DFT (r2SCAN) predicts that W2Pt2C (P-3m1) has a G-modulus of 76 GPa and a Young's modulus of elasticity of 209 GPa.

hybrid DFT (HSE06) predicts that Al5O6(AsO4) (P2/m, no. 10) has a calculated minimum direct band gap of 5.33 eV.

DFT (r2SCAN) gives the (112) face of barium cyanamide (BaCN2) (I4/mcm, no. 140) an E_surf of 0.51 J/m^2.

r²SCAN+rVV10 predicts that AgGa5Se8 (I-4, no. 82) has an average volume per atom of 24.4 Å3/atom.

HSE06+D3 predicts that MgHgCdZnTe4 (I-4, no. 82) has a calculated minimum direct band gap of 1.76 eV, a calculated Eg (with SOC) of 1.47 eV, a calculated density of 6.02 g cm⁻³ and a ΔE vs. competing phases of 24 meV per atom.

hybrid DFT (HSE06) gives Na3AgO (Pm-3m, no. 221) an average volume per atom of 19.9 Å3/atom.

DFT (r2SCAN) gives Hf5Bi2H4 (I4/mmm, no. 139) a bulk modulus K of 41 GPa.

a learned potential (on structures that it relaxed and DFT didn't) predicts that Ca2Mo3O8 (R-3m, no. 166) (ion: Cu, by: interstitial, directions: 1) has a lowest barrier to long-range interstitial Cu migration from a machine-learned interatomic potential of 3.02 eV.

r²SCAN+U+rVV10 predicts that CuMg2O3 (P4/nmm) has a bulk modulus K of 170 GPa.

r²SCAN+rVV10 predicts that tin monoxide (SnO) (Pca21, no. 29) has a G-modulus of 17 GPa and a Young's modulus of elasticity of 40 GPa.

DFT (r2SCAN) gives Ni2VPb (Cmcm, no. 63) a calculated band gap Eg of 0.00 eV.

r²SCAN+rVV10 predicts that Mg2CoGa (P63/mmc, no. 194) has a formation energy from the elements of -0.02 eV per atom.

G0W0 with spin-orbit coupling predicts that Ca2YNbO6 (P21/c) has a calculated band gap Eg of 5.57 eV.

an optimally tuned hybrid (PBE-based) gives Mg8Be8Sn16BiP31 (P1) a tuned short-range exact-exchange admixture of 23.4 % and a WF spread Ω for the orbital used to tune the hybrid of 3.02 Å².

DFT (r2SCAN) predicts that Mn3Ir (P63/mmc) has a calculated density of 10.49 g cm⁻³, a ΔE vs. competing phases of 28 meV per atom, an energy of cohesion of 4.54 eV per atom and an electronic DOS g(EF) of 0.51 per eV per atom. In the lab, Mn3Ir (L12 (AuCu3 type), Pm-3m) shows a density of 11070 kg/m³.

r²SCAN+rVV10 gives Sr9B8O2N12S5 (C2, no. 5) a formation energy from the elements of -1.71 eV per atom.